Calculated properties

SnMgAg (I4mm) (at the lattice parameters of AgInSn) was studied in r2SCAN meta-GGA, where its mean density of states in a window of roughly ±0.2 eV centred on E<sub>F</sub> equals 0.359 states/eV per atom, its Drude ħω_p (rms average over x, y and z) equals 7.845 eV, its basal-plane Drude plasma energy ħω_p equals 8.223 eV, its ω<sub>p</sub> ∥ c equals 7.028 eV, its mean ρ<sub>0</sub> × λ over crystal directions equals 10.16 10⁻¹⁶ Ω m² and its ρλ perpendicular to the c-axis equals 9.502 10⁻¹⁶ Ω m².